[PBEsol] TiCoNi2Al4 (P4/mmm), Nb substituting for Ti, 1 in 4: density of states within about 0.4 eV of the Fermi energy = 0.568 states/eV per atom
[r²SCAN] Ta2N (ditantalum nitride) (P-31m): density of states within about 0.4 eV of the Fermi energy = 0.353 states/eV per atom
[r²SCAN+SOC] PdAu3Cu2In3 (P-62m): density of states within about 0.4 eV of the Fermi energy = 0.330 states/eV per atom
[PBEsol] Si5Ge2Sn3 (Imm2), neutral vacant Ge site (next to 4 Si), 30 atoms/cell: density of states within about 0.4 eV of the Fermi energy = 0.230 states/eV per atom